Within DFT (r2SCAN), AlF3 (aluminum trifluoride) in I-42d, #122 is found to have a calculated smallest valence-to-conduction band separation at the same k-point of 8.53 eV. As measured, AlF3 (R-3c) has a band gap of 11.0 eV (approximate value).
the lutetium zinc zirconium oxide Lu2ZnZrO6 in Cmc21, #36 was studied in hybrid DFT (HSE06), where its calculated smallest valence-to-conduction band separation at the same k-point equals 5.28 eV, its ρ equals 8.27 g/cm3 and its energy above the lowest-energy combination of other phases equals 30 meV per atom.
Within hybrid DFT (HSE06), LaB3O6 in R3 is found to have a calculated smallest valence-to-conduction band separation at the same k-point of 7.31 eV.
Within PBE0, the lithium strontium fluoride LiSrF3 in R-3c, #167 is found to have a calculated smallest valence-to-conduction band separation at the same k-point of 10.47 eV, a ρ of 4.33 g/cm3 and an energy above the lowest-energy combination of other phases of 58 meV per atom.
Within HSEsol, the cesium lithium magnesium telluride CsLiMgTe2 in I-4m2, #119 is found to have a calculated smallest valence-to-conduction band separation at the same k-point of 3.25 eV, a ρ of 4.26 g/cm3 and an energy above the lowest-energy combination of other phases of -37 meV per atom.
Within hybrid DFT (HSE06), HgSe in C2/c is found to have a calculated smallest valence-to-conduction band separation at the same k-point of 1.90 eV. Experimentally, HgSe (F-43m) has a band gap of 0.0 eV (zero-gap material).
K3SbSe3 in R3c, #161 was studied in hybrid DFT (HSE06), where its calculated smallest valence-to-conduction band separation at the same k-point equals 3.09 eV.
the rubidium potassium niobium oxide RbKNb2O6 in Pm, #6 was studied in r2SCANh, where its calculated smallest valence-to-conduction band separation at the same k-point equals 3.76 eV, its ρ equals 5.10 g/cm3 and its energy above the lowest-energy combination of other phases equals 19 meV per atom.
O3-VLiO2 was studied in r2SCANh, where its calculated smallest valence-to-conduction band separation at the same k-point equals 2.20 eV and its ρ equals 4.22 g/cm3. Measurements on it find a density of 4.4 g/cm³.
the indium titanium oxide In2Ti2O5 in C2/m, #12 was studied in hybrid DFT (HSE06), where its calculated smallest valence-to-conduction band separation at the same k-point equals 0.81 eV, its ρ equals 4.57 g/cm3 and its energy above the lowest-energy combination of other phases equals 154 meV per atom.
Within DFT (r2SCAN), BeCaPN3 in Cc, #9 is found to have a calculated smallest valence-to-conduction band separation at the same k-point of 3.59 eV.
Within hybrid DFT (HSE06), Li6AsF3 in P4/nmm is found to have a calculated smallest valence-to-conduction band separation at the same k-point of 2.75 eV.
CaZrO3 (calcium zirconium oxide) in R-3, #148 was studied in hybrid DFT (HSE06), where its calculated smallest valence-to-conduction band separation at the same k-point equals 6.59 eV, its ρ equals 4.37 g/cm3 and its energy above the lowest-energy combination of other phases equals 7 meV per atom. Measurements on CaZrO3 (perovskite type, Pnma) find a density of 4.621 g/cm³ (X-ray cell volume).
AuPO3 in Ima2, #46 was studied in hybrid DFT (HSE06), where its calculated smallest valence-to-conduction band separation at the same k-point equals 3.64 eV, its ρ equals 4.38 g/cm3 and its energy above the lowest-energy combination of other phases equals 7 meV per atom.
Within hybrid DFT (HSE06), RuP4 (ruthenium tetraphosphide) in C2/c, #15 is found to have a calculated smallest valence-to-conduction band separation at the same k-point of 2.02 eV. As measured, RuP4 (r, CdP4 type, P21/c) has a band gap of 0.38 eV (powder, 300 to 500 K, thermal gap, twice the resistivity activation energy, resistivity vs temperature).
La2CuO4 (lanthanum copper oxide) in P4/nmm, #129 was studied in DFT (r2SCAN), where its calculated smallest valence-to-conduction band separation at the same k-point equals 0.83 eV.
the barium strontium sulfide BaSrS4 in P2/c, #13 was studied in hybrid DFT (HSE06), where its calculated smallest valence-to-conduction band separation at the same k-point equals 2.60 eV.
Within r2SCAN+rVV10, VP2S6 in Fdd2, #43 is found to have a calculated smallest valence-to-conduction band separation at the same k-point of 0.09 eV.
Within hybrid DFT (HSE06), V2SCl2 in R3m, #160 is found to have a calculated smallest valence-to-conduction band separation at the same k-point of 3.68 eV and a ρ of 3.18 g/cm3.
perovskite sodium trifluoromanganate was studied in DFT (r2SCAN), where its calculated smallest valence-to-conduction band separation at the same k-point equals 3.26 eV.
the lanthanum beryllium hydride LaBe2H7 in P1, #1 was studied in hybrid DFT (HSE06), where its calculated smallest valence-to-conduction band separation at the same k-point equals 4.27 eV.
Within DFT (r2SCAN), Tl4MoO5 in R3 is found to have a calculated smallest valence-to-conduction band separation at the same k-point of 2.88 eV.
Within hybrid DFT (HSE06), BeSrP4O12 in C2, #5 is found to have a calculated smallest valence-to-conduction band separation at the same k-point of 6.54 eV and a ρ of 2.32 g/cm3.
Within hybrid DFT (HSE06), Ca3TeO6 (tricalcium tellurate) in R-3, #148 is found to have a calculated smallest valence-to-conduction band separation at the same k-point of 5.26 eV.
BHS in P3m1, #156 was studied in DFT (r2SCAN), where its calculated smallest valence-to-conduction band separation at the same k-point equals 5.13 eV.
Within hybrid DFT (HSE06), RuTeSe in P213, #198 is found to have a calculated smallest valence-to-conduction band separation at the same k-point of 1.37 eV.
the tin iodide Sn5I12 in P312, #149 was studied in hybrid DFT (HSE06), where its calculated smallest valence-to-conduction band separation at the same k-point equals 1.02 eV.
rhombohedral lead zirconium oxide in R3c, #161 was studied in hybrid DFT (HSE06), where its calculated smallest valence-to-conduction band separation at the same k-point equals 4.00 eV.
Within hybrid DFT (HSE06), HgCsSF in C2/m, #12 is found to have a calculated smallest valence-to-conduction band separation at the same k-point of 3.72 eV, a ρ of 4.63 g/cm3 and an energy above the lowest-energy combination of other phases of 42 meV per atom.
the cesium copper oxide CsCuO in Cmcm, #63 was studied in hybrid DFT (HSE06), where its calculated smallest valence-to-conduction band separation at the same k-point equals 2.25 eV.
Within hybrid DFT (HSE06), the potassium copper molybdenum sulfide KCuMoS4 in I-4, #82 is found to have a calculated smallest valence-to-conduction band separation at the same k-point of 2.46 eV.
Within hybrid DFT (HSE06), the barium hafnium selenide BaHfSe3 in Pnma, #62 is found to have a calculated smallest valence-to-conduction band separation at the same k-point of 1.62 eV.